First-principles data

- Pb2Sn2HgS5 (Cm), (010) in-plane biaxial strain of +0.75%: hybrid DFT (HSE06) a-axis lattice constant 7.421 Å, b-axis length 4.190 Å, unit-cell parameter c 16.93 Å, crystal density 6.393 g/cc, mean nearest-neighbour distance 2.648 Å, smallest first-neighbour distance of sulfur 2.366 Å
- KLaTi2O6 (C2/m), +1% strain applied along the [010] axis: DFT-PBEsol strain energy 0.773 meV/atom, uniaxial stress σ (positive in tension) 1.481 GPa
- SOCl2 (P21/m): r2SCAN+D3(BJ)-ATM (remark: doubtful) CBM effective mass 2.64 m_0
- Ba2N2Br (C2/c), -1.6% uniaxial strain along [100]: HISS calculated VBM–CBM gap 0.00 eV
- TaRuIrAl (Pmmm): SevenNet-l3i5 (machine-learned potential) atomic volume 15.0 Å³ per atom
- Mn3Co4Zn (R-3m): DFT-PBEsol bulk elastic modulus 228 GPa
- Mg3Y3AgSi2 (P-62m): HSEsol near-Fermi-level density of states (DOS, window half-width ≈ 0.2 eV) 0.244 states/eV per atom
- Sc4RhIn (P4/mmm), fixed Hf4RhIn cell: DFT-PBEsol near-Fermi-level density of states (DOS, window half-width ≈ 0.2 eV) 0.941 states/eV per atom, DOS spin polarization near E_F 15.38 %, maximum site-projected spin moment 0.440 μB
- Al5InAs6 (P-31m): hybrid DFT (HSE06) calculated VBM–CBM gap 0.00 eV
- KAuF6 (R-3m): optPBE-vdW enthalpy of formation -1.65 eV per atom
- Al2In2PAs3 (C2/m): DFT-PBEsol near-Fermi-level density of states (DOS, window half-width ≈ 0.4 eV) 0.416 states/eV per atom, maximum phonon frequency at Γ (simulation cell) 260.6 1/cm, enthalpy of mixing ΔH_mix from the C2/m end members In4PAs3 and Al4PAs3 23.21 meV/atom
- Ti2CN (Pmmn): DFT-PBEsol atomic volume 9.6 Å³ per atom
- CuBiS2 (Pnma), at 1.5 GPa: DFT (r2SCAN) (remark: without LO-TO splitting) ω_max(Γ) 332 1/cm
- CdHg3O4 (Pm): DFT (LDA) atomic volume 14.8 Å³ per atom
- VWSi2C4 (P3m1): DFT-PBEsol single-crystal elastic constant C33 439.5 GPa, single-crystal elastic constant C44 66.20 GPa, Voigt-Reuss-Hill Poisson ratio ν_VRH 0.312, longitudinal sound velocity v_l (polycrystalline) 7.536 km s⁻¹, transverse wave speed c_T in a polycrystalline solid 3.937 km s⁻¹, Debye temperature derived from elastic moduli 588.8 K
- Y2SnTe4 (C2/m): DFT (r2SCAN) enthalpy of formation -1.25 eV per atom